We ran MACE-MPA-0 (machine-learned potential) on CaCoNiAs₂ (space group I-4m2) (remark: without LO-TO splitting) and found that its maximum zone-center phonon frequency (no LO-TO splitting) is 225 cm⁻¹.
We ran MACE-MPA-0 (machine-learned potential) on Hf₂CuAl₃ (space group Cm) (remark: without LO-TO splitting) and found that its maximum zone-center phonon frequency (no LO-TO splitting) is 398 cm⁻¹.
When Li₂TaNbO₆ (space group R-3) is calculated with MACE-MPA-0+D3(BJ) (machine-learned potential) (remark: without LO-TO splitting), the maximum zone-center phonon frequency (no LO-TO splitting) is 898 cm⁻¹.
When TiNbSi₄ (space group Pmma) is calculated with PET-MAD-S 1.6 (machine-learned potential) (remark: without LO-TO splitting), the maximum zone-center phonon frequency (no LO-TO splitting) is 464 cm⁻¹.